Computed values

According to ωB97X-D3(BJ), the pre-reaction complex of the gas-phase protolysis SiBr2(OH)2 + H2O → SiBr(OH)3 + HBr (singlet state) has a S − ΣS(free reactants) at 298 K, 1 bar of -130.3 J/(mol K) and a sum of Hirshfeld atomic charges Σq over the fragment from reactant 1 of -0.09 e.
At the ωB97X-D3(BJ) level, the Mo(CH3)4Cl···Al(CH3)2Cl product complex formed by gas-phase ligand exchange between Mo(CH3)3Cl2 and Al(CH3)3 (2S+1 = 2) shows a S − ΣS(free reactants) at 298 K, 1 bar of -191.2 J/(mol K), a r(Cl–Al) for the extra bond linking the two reactants of 2.27 angstrom, a Cl-Al MBO (additional reactant–reactant bond) of 0.63, a sum of Hirshfeld atomic charges Σq over the fragment from reactant 1 of 0.09 e and a summed atomic spin populations Σρ_spin of the reactant 1 fragment of 0.98.
According to ωB97X-D3(BJ), the reactant complex of the gas-phase abstraction Ru(dmbd)(CO)3 + F → Ru(CH3C(CH2)C(CH2)CH2)(CO)3 + HF (doublet; dmbd: 2,3-dimethylbutadiene) has a S − ΣS(free reactants) at 298 K, 1 bar of -110.7 J/(mol K), a r(Ru–F) for the extra bond linking the two reactants of 2.07 angstrom, a Ru-F MBO (additional reactant–reactant bond) of 0.56, a sum of Hirshfeld atomic charges Σq over the fragment from reactant 1 of 0.39 e and a summed atomic spin populations Σρ_spin of the reactant 1 fragment of 0.96.
According to ωB97X-D3(BJ), the pre-reaction complex of the gas-phase protolysis Al(CH3)Cl2 + HCl → AlCl3 + CH4 (singlet state) has a S − ΣS(free reactants) at 298 K, 1 bar of -117.2 J/(mol K) and a sum of Hirshfeld atomic charges Σq over the fragment from reactant 1 of -0.23 e.